First-principles data

gas-phase dissociative electron attachment e⁻ + Hf(NMe2)3(OSiH3) → Hf(NMe2)3 + SiH3O⁻ by ωB97M-V//ωB97X-D3(BJ) (remark: not checked against measurements) -> 0 K thermochemical limit for the reaction 3.05 eV
gas-phase dissociative electron attachment e⁻ + SeCl(NEt2) → Se(NEt2)⁻ + Cl by PBE0-D3(BJ)//ωB97X-D3(BJ) (remark: not checked against measurements) -> 0 K thermochemical limit for the reaction 1.19 eV
gas-phase dissociative electron attachment e⁻ + Si(OMe)2(OEt) → Si(OMe)2 + OEt⁻ by CCSD(T)//ωB97X-D3(BJ) (remark: not checked against measurements) -> 0 K thermochemical limit for the reaction 1.18 eV
gas-phase dissociative electron attachment e⁻ + PtCl2(tmeda) → PtCl(tmeda) + Cl⁻, tmeda: tetramethylethylenediamine by ωB97M-V//ωB97X-D3(BJ) (remark: not checked against measurements) -> 0 K thermochemical limit for the reaction 0.45 eV
the gas-phase dissociative ionization e⁻ + AsPhCl2 → AsCl2⁺ + Ph + 2 e⁻ by CCSD(T)//ωB97X-D3(BJ) (remark: not checked against measurements) -> 0 K thermochemical limit for the reaction 11.76 eV
gas-phase dissociative ionization e⁻ + GaBr3(NHMe2) → GaBr3 + HNMe2⁺ + 2 e⁻ by CCSD(T)//ωB97X-D3(BJ) (remark: not checked against measurements) -> 0 K thermochemical limit for the reaction 9.92 eV
the gas-phase dissociative ionization e⁻ + InCl2(hfac) → InCl(hfac)⁺ + Cl + 2 e⁻, hfac: hexafluoroacetylacetonato by ωB97M-V//ωB97X-D3(BJ) (remark: not checked against measurements) -> 0 K thermochemical limit for the reaction 11.57 eV
gas-phase ion-pair formation e⁻ + MgCpPh → MgPh⁺ + Cp⁻ + e⁻ by B2GP-PLYP-D3(BJ)//ωB97X-D3(BJ) (remark: not checked against measurements) -> 0 K thermochemical limit for the reaction 8.34 eV
gas-phase DEA channel Fe(CO)3(NH3) + e⁻ → Fe(CO)2(NH3)⁻ + CO by CCSD(T)//ωB97X-D3(BJ) (remark: not checked against measurements; some of this molecule's thresholds have a large triples correction; spin-contaminated; a ground state's spin is unsure) -> 0 K thermochemical limit for the reaction 1.24 eV
gas-phase dissociative ionization e⁻ + La(NH2)(OEt)2 → La(OEt)2⁺ + NH2 + 2 e⁻ by CCSD(T)//ωB97X-D3(BJ) (remark: not checked against measurements) -> 0 K thermochemical limit for the reaction 8.56 eV
gas-phase dissociative ionization e⁻ + SeCl(NEt2) → Se(NEt2)⁺ + Cl + 2 e⁻ by B2GP-PLYP-D3(BJ)//ωB97X-D3(BJ) (remark: not checked against measurements) -> 0 K thermochemical limit for the reaction 9.88 eV
gas-phase dissociative ionization e⁻ + AlMe3(thf) → AlMe3 + THF⁺ + 2 e⁻, thf: tetrahydrofuran by CCSD(T)//ωB97X-D3(BJ) (remark: not checked against measurements) -> 0 K thermochemical limit for the reaction 10.42 eV
gas-phase dissociative electron attachment e⁻ + PMe2(SiMe3) → PMe2⁻ + SiMe3 by r2SCAN-D4//ωB97X-D3(BJ) (remark: not checked against measurements) -> 0 K thermochemical limit for the reaction 2.36 eV
gas-phase dissociative electron attachment e⁻ + RuH(hfac)(CO)2 → RuH(CO)2 + hfac⁻, hfac: hexafluoroacetylacetonato by ωB97M-V//ωB97X-D3(BJ) (remark: not checked against measurements) -> 0 K thermochemical limit for the reaction 0.68 eV
gas-phase dissociative ionization e⁻ + SiMe3(CF3) → SiMe2(CF3) + CH3⁺ + 2 e⁻ by CCSD(T)//ωB97X-D3(BJ) (remark: not checked against measurements) -> 0 K thermochemical limit for the reaction 13.82 eV
gas-phase dissociative electron attachment e⁻ + TePhCl → TeCl⁻ + Ph by ωB97M-V//ωB97X-D3(BJ) (remark: not checked against measurements) -> 0 K thermochemical limit for the reaction 0.38 eV